2H-MoTe2 (P63/mmc) with Br on 2.08% of the Te sites (5.4×10²⁰ cm⁻³), bulk layered crystal, periodic array of neutral dopants, at the undoped r2SCAN+rVV10 lattice, site symmetry m, no spin-orbit coupling; LAK on r2SCAN+rVV10 geometries (remark: not checked against measurements; another form is close in energy, and other methods may prefer it); shift due to doping of the lowest-lying minority-spin state of the split conduction band minimum (CBM) -0.021 eV; minority-spin CB edge spectral weight in the lowest split component 61 %; minority-spin CB edge shift (doped − undoped), second-lowest split level 0.031 eV; spectral weight of the second-lowest-energy component of the split conduction band minimum in the minority-spin channel 33 %
MgZnO2 (Pmc21) with 12.5% of the Mg sites occupied by Sn (2.6×10²¹ cm⁻³), ordered alloy, neutral dopants in a periodic supercell, undoped r2SCAN lattice parameters, without SOC; TASK on r2SCAN geometries (remark: not checked against measurements; the host is distorted throughout the cell; the conduction band edge is ill-defined); energy shift on doping of the lowest component of the split conduction band minimum -2.661 eV; unfolded spectral weight of the lowest component of the split conduction band minimum 31 %; shift of the second-lowest split CBM level upon doping 0.841 eV; Bloch spectral weight of the next-to-lowest level of the split CB edge 62 %